Calculated properties

MgMn5As4 (P-3m1)
functional: DFT (r2SCAN)
computed lowest direct bandgap: 0.65 eV

Bi2Hf2S7 (P-3m1)
functional: hybrid DFT (HSE06)
computed lowest direct bandgap: 1.91 eV

Ag2ScAlO4 (C2/c)
functional: DFT (PBE)
computed lowest direct bandgap: 1.87 eV

Hg2TlSbTe4 (R-3m, No. 166)
functional: hybrid DFT (HSE06)
computed lowest direct bandgap: 0.68 eV

SrAs (P-62m)
functional: HSEsol
computed lowest direct bandgap: 1.51 eV
mass per unit volume: 4.50 g/cm³
E_compound − E_competing phases: -31 meV atom⁻¹

VKO2 (I-42d, No. 122)
functional: hybrid DFT (HSE06)
computed lowest direct bandgap: 1.92 eV

IrF5 (iridium pentafluoride) (Cmcm, No. 63)
functional: DFT (PBE)
computed lowest direct bandgap: 0.14 eV

NbTiFeO6 (Pna21, No. 33)
functional: r2SCAN+U
computed lowest direct bandgap: 2.74 eV

Bi2O2S (bismuth oxysulfide) (P-3m1, No. 164)
functional: hybrid DFT (HSE06)
computed lowest direct bandgap: 2.84 eV

IrBa2Cl (R-3m, No. 166)
functional: hybrid DFT (HSE06)
computed lowest direct bandgap: 1.46 eV

alpha-palladium chloride
functional: hybrid DFT (HSE06)
computed lowest direct bandgap: 2.84 eV

Li3AgS2 (I-42d)
functional: r2SCANh
computed lowest direct bandgap: 3.14 eV
mass per unit volume: 3.23 g/cm³
E_compound − E_competing phases: 19 meV atom⁻¹